Computed values

Task: estimate the HSE result for substitutional Nb on the Pb site in rocksalt PbSe.
Answer: dNN(Nb–Se) at q = +3 2.58 Å, Nb off-site displacement, q = +3 0.01 Å, dNN(Nb–Se) at q = +2 2.59 Å, Nb off-site displacement, q = +2 0.01 Å, dNN(Nb–Se) at q = +1 2.67 Å and Nb off-site displacement, q = +1 0.05 Å